Computed values

When sphalerite-type GaN with Ti occupying 12.5% of the cation sublattice and compensating vacancies occupying 4.17% of it (zero stress, one Ga40Ti6N48 special quasirandom structure (SQS)) is calculated with HSE06 on r2SCAN+rVV10 geometries (remark: this method missed its lab check), the calculated band gap (counting any defect levels) is 2.61 eV. We ran HSE06 on r2SCAN+rVV10 geometries on multilayer WS2 (layers: 5, stacking: AbA CaC AcA CaC AbA) (stacking listed bottom to top, anions in uppercase) (remark: not checked against measurements) and found that its calculated band gap is 1.70 eV. We ran hybrid DFT (HSE06) on ZnO (wurtzite), Sr content 16.7% of cation sites (zero stress, one Zn40Sr8O48 special quasirandom structure (SQS)) (remark: this method missed its lab check) and found that its calculated band gap (counting any defect levels) is 2.84 eV. We ran HSE06 on r2SCAN+rVV10 geometries on polar orthorhombic (Pca21) HfO2 with Al on 6.25% of the cation sites, compensating vacancies on 1.56% of the O sites and uncompensated vacancies on 1.56% of the O sites (stress-free, one quasi-random Hf30Al2O62 cell, uniform polarization reversal with oxygen crossing the cation planes, through Pbcm) and found that its calculated band gap (at the transition state) is 2.12 eV.